First-principles data

r2SCAN gives an O atom (bonded to 2 In and 2 Zn; 2.77 Å from the defect) at interstitial H (charge -1; as H on metal; nearest metals Zn at 1.6 Å, Zn at 1.7 Å, In at 2.9 Å, In at 3.3 Å and Zn at 3.6 Å) in amorphous In-Zn oxide (In:Zn = 2:1) (remark: such values missed their lab check; a learned potential made the glass; usually not the lowest form at this charge; includes a lasting rearrangement of the glass) a ¹⁷O QCC (C_Q) of -1.86 MHz and an EFG asymmetry parameter η of 0.60.
rev-vdW-DF2 predicts that HBr adsorbed on Al-terminated Al3Ta(110) precovered with 7.2 Br per nm² (1.4 nm² cell) (remark: the surface itself rearranges; the layer has a lower arrangement that the search missed; may include a further rebuilding of the surface) has a Br–H bond length in the adsorbate of 1.45 Å.
r2SCAN+rVV10 predicts that an unsupported 6-cation-layer ZrO2 (110) slab cleaved from the tetragonal P42/nmc phase (orientation given for a 3.6 × 3.6 × 5.2 Å bulk cell, each surface carrying 1 adsorbed HF per 26 Å²) (remark: not checked against measurements; the bare film is only metastable; it may have no barrier to the lower form; only metastable) has an energy of adsorption on the initially bare film, per HF (negative when energetically favoured) of -2.436 eV.
HSE06 ΔSCF on r2SCAN geometries predicts that an O atom (neighbours Ga at 1.82 Å (which has 4 O), Zn at 1.98 Å (4 O), Zn at 1.99 Å (4 O); 2.93 Å from the defect) at an O vacancy with one H 3.8 Å away (charge -1; as H on metal; the missing O was bonded to 1 In, 1 Ga and 2 Zn; the metals nearest to the vacant site are Zn at 1.6 Å, In at 1.6 Å, Zn at 2.1 Å, Zn at 2.4 Å and Ga at 2.9 Å) in amorphous oxide with a metal composition of In:Ga:Zn = 1:1:4 (remark: not checked against measurements; a learned potential made the glass; it may ionize in a larger cell; metals trap two of the electrons, and in HSE06 such forms are almost never as stable as charge +1; without the cell's charged background, about 0.2 eV higher per unit of positive charge) has an O 1s core-level binding energy shift relative to the O average in the defect-free film of 0.20 eV.
HSE06 predicts that a Cr substitutional on B in zinc-blende BN (N↑ − N↓ equivalent to 4 μB at q = -1 and 5 μB at q = -2) has a double acceptor level (−1/−2) above Ev of 5.68 eV and a double acceptor level (−1/−2) below Ec of 0.11 eV.
DD-r2SCAN predicts that a pair made of a Hf substitutional on Al and an Al vacancy in θ-Al2O3 (most stable configuration of each charge state) (remark: the spin is unsure; its two charges lie on unlike sites or axes; not checked against measurements) has an acceptor ionization energy (0/−1) of 2.53 eV, a shift per unit pressure of the (0/-1) defect level measured from the valence band edge, ET − EV of 5 meV/GPa and a pressure derivative of the (0/-1) level depth below the conduction-band minimum of 40 meV/GPa.
r2SCAN+rVV10 gives the band of the rock of CH3 bonded to Si (mixed with the antisymmetric Si-C stretch of CH3 bonded to Si; the 2nd highest in wavenumber of 3 such; 2 modes per cell) at the reacting site before the step SiMe3* → SiMe2* + Me* (earlier: SiMe3(NMe2) dissociates at its bond to NMe2) on bare Al(111) (1.1 nm² cell) (remark: not checked against measurements) an IIR per cell (E ⊥ surface) of 0.2 km/mol.
r2SCAN+rVV10 predicts that the band of the wag of NH2 bonded to two Hf (mixed with the twist of NH2 bonded to two Hf; 3 modes per cell) at the reacting site before the step N-H* + HfCl4 → N-HfCl3* + HCl on monoclinic HfO2(001) after amination, bearing bridging NH2 at 3.8 nm⁻² and bridging OH at 3.8 nm⁻² (1.1 nm² surface cell) has a proportion of the band due to the named motion of 74 %.
HSE06-D3(BJ)//r2SCAN+rVV10 with a ωB97M-V cluster correction gives the etch step (*Ge)SiH3 + HF(g) + H2O(g) → *GeH + H2O(g) + SiH3F(g) (HF breaking the last Si-Ge back bond, with H2O as the proton's relay) on hydrogen-terminated germanium (111) with one Ge-H bond per top-layer atom (cell area 1.25 nm²) (remark: not checked against measurements) an E_coads (both molecules before reaction, negative when bound) of -0.65 eV, a ΣE(isolated products) − ΣE(isolated reactants) of -0.81 eV, an energy of reaction from infinitely separated reactants to surface-bound products prior to desorption of -1.28 eV and a product desorption energy (total for both gas molecules) of 0.47 eV.
HSE06 on r2SCAN geometries predicts that an O atom (bonded to 3 In; 2.57 Å from the defect) at an O vacancy (charge +2; the missing O was bonded to 1 In and 2 Ga; nearest metals Ga at 1.9 Å, In at 2.0 Å, Ga at 2.2 Å, In at 2.9 Å and Ga at 3.6 Å) in amorphous oxide with a metal composition of In:Ga:Zn = 2:3:1 (remark: such values missed their lab check; a learned potential made the glass; includes a lasting rearrangement of the glass) has a ¹⁷O QCC (C_Q) of 6.94 MHz.
HSE06 on r2SCAN+rVV10 geometries gives a bilayer of MoSSe (Se-Mo-S from the bottom) on MoSSe (S-Mo-Se from the bottom) in AbA BcB stacking (at +4% biaxial strain, sites lettered from the bottom, anions in capitals) (remark: not checked against measurements) a VB edge position at Γ relative to E_vac on the upper side of -6.081 eV, a VBM weight on layer 1 from the bottom of 43 %, a VBM weight on layer 2 from the bottom of 57 %, an EC(K) − E_vac,top of -5.104 eV, a projected weight of the lowest-energy conduction band state on layer 1 from the bottom of 100 % and a projected weight of the lowest-energy conduction band state on layer 2 from the bottom of 0.00 %.
r2SCAN+rVV10//rev-vdW-DF2 gives ZrBr4 on the Al-terminated (110) surface of D0₂₃ ZrAl3 (remark: the same calculation in rev-vdW-DF2 missed its lab check on binding energies) an adsorption free energy in the harmonic approximation at 200 °C and 10 Pa of -1.28 eV, an adsorption free energy in the harmonic approximation at 300 °C and 10 Pa of -1.00 eV and an adsorption free energy in the harmonic approximation at 400 °C and 10 Pa of -0.73 eV.